Simulation summary

Task: estimate the DFT (r2SCAN) result for Hf4AuSnN2 in P-6m2.
Answer: energy of formation -1.15 eV per atom

Task: estimate the DFT (r2SCAN) result for a neutral vacant Rh site (next to 8 Rh and 4 V) in tetragonal VRh6Ga in P4/mmm (32-atom supercell, referenced to the pure elements).
Answer: defect formation energy 2.33 eV

Q: What does PET-OMat-S+D3(BJ) (machine-learned potential) give for orthorhombic In2Ga3PAs4 in Imm2?
A: The energy of formation is -0.24 eV per atom.

Task: estimate the PBEsol+D3 result for trigonal GeBiTe3 in P-31m.
Answer: volume 31.4 Å³ per atom

Q: What does r²SCAN+SOC give for the (010) face of orthorhombic Pt5Al in Cmmm (film thickness 17.5 Å)?
A: The surface energy is 1.85 J/m².

Task: estimate the DFT (r2SCAN) result for the (110) face of tetragonal TiRh5Ga4 in P4/mmm (film thickness 4.2 Å).
Answer: density of states within about 0.2 eV of the Fermi level 0.628 states/eV per atom

Q: What does OFR2 give for a neutral H interstitial in MgPt6Pd in Fm-3m (32-atom cell, from the pure elements) (remark: doubtful: it includes the strain energy of another functional's geometry)?
A: The defect formation energy is 0.40 eV.

Q: What does DFT (PBEsol) give for the (001) surface of Ba2PdO3 in Immm (19.8 Å film)?
A: The density of states within about 0.2 eV of the Fermi level is 0.137 states/eV per atom.

Q: What does hybrid DFT (HSE06) give for P at the C position (site 1 of 3) in tetragonal TiHfCN in P4mm (1 of 12 replaced)?
A: The substitution energy is 2.57 eV.

Q: What does DFT (PBEsol) give for C substituting for N (site 5 of 6) in ScIn4GaN6 in Cm (1 in 18)?
A: The net spin moment of the cell is 1 μB and the largest spin moment on one atom is 0.482 μB.

Task: estimate the HSE12s result for the (100) face of monoclinic Hf5In2 in C2/m (film thickness 12.6 Å).
Answer: density of states within about 0.2 eV of the Fermi level 0.875 states/eV per atom

Task: estimate the hybrid DFT (HSE06) result for tetragonal TaPd2Cu in I4/mmm.
Answer: density of states within about 0.2 eV of the Fermi level 0.389 states/eV per atom and mean Fermi velocity 2.959 10⁵ m/s

Q: What does PET-OMat-S (machine-learned potential) give for tetragonal Pb4ZnCdSn2Te8 in I4/mmm?
A: The shear modulus (Hill average) is 17.21 GPa, the Young's modulus (Hill average) is 43.76 GPa, the highest zone-centre vibration of the computed cell is 151.7 cm⁻¹, the Poisson's ratio (Hill average) is 0.271, the longitudinal speed of sound in a polycrystal is 2.783 km/s and the transverse speed of sound in a polycrystal is 1.559 km/s.

Q: What does PET-MAD-S 1.6 (machine-learned potential) give for cubic Ga4BiSb3 in P-43m?
A: The energy of mixing from GaSb and GaBi in the F-43m structure is 7.104 meV/atom.

Q: What does MS1 give for La2O3-type diuranium trinitride?
A: The density of states within about 0.2 eV of the Fermi level is 0.760 states/eV per atom, the spin polarisation near the Fermi level is 99.10 % and the largest spin moment on one atom is 1.526 μB.

Q: What does r²SCAN+SOC give for orthorhombic ScZr5Rh6 in Cmmm (remark: doubtful: it includes the strain energy of another functional's geometry)?
A: The energy of formation is -0.85 eV per atom.

Task: estimate the hybrid DFT (HSE06) result for a neutral Ru vacancy (next to 5 Rh and 7 Ru) in Ru4Rh3 in P63/m (28-atom cell, Ru-rich) (remark: doubtful: it includes the strain energy of another functional's geometry).
Answer: defect formation energy 2.43 eV

Task: estimate the r²SCAN+rVV10 result for monoclinic MoBrCl3 in C2/m.
Answer: density 3.880 g/cm³, mean distance to the nearest neighbour 2.376 Å, lattice constant a 11.96 Å, lattice constant b 6.633 Å, lattice constant c 8.021 Å and β of the conventional cell 130.6 °

Task: estimate the MACE-MPA-0 (machine-learned potential) result for cubic Cs2TcBr6 in Fm-3m.
Answer: volume 37.5 Å³ per atom

Task: estimate the DFT (PBEsol) result for W4Mo4CoNi in P1.
Answer: energy of formation 0.18 eV per atom

Task: estimate the hybrid DFT (HSE06) result for a neutral Zn-on-Be antisite (site 1 of 2) in monoclinic Be2HgZnS4 in Cm (calculated in a cell of 32 atoms).
Answer: theoretical widest gap near the Fermi level 2.784 eV and theoretical gap between filled and empty levels 2.784 eV

Q: What does DFT (PBEsol) give for orthorhombic ZrPd2Si2 in Cmc21?
A: The bulk modulus is 176 GPa.

Q: What does hybrid DFT (HSE06) give for the (11-20) surface of Mg4PtPdGe2 in P-6m2 (6.6 Å film)?
A: The work function is 4.09 eV.

Task: estimate the hybrid DFT (HSE06) result for rhombohedral Mg2RuFeO6 in R3 (remark: doubtful).
Answer: theoretical widest gap near the Fermi level 2.446 eV, theoretical gap between filled and empty levels 2.446 eV and largest spin moment on one atom 4.137 μB